Simulation summary

According to r2SCAN meta-GGA, ZrSn3O8 in I-42m (remark: doubtful: the cell and its end members may not have kept one structure) has an enthalpy of mixing ΔH_mix from the P42/nmc end members ZrO2 and SnO2 of -6.730 meV/atom.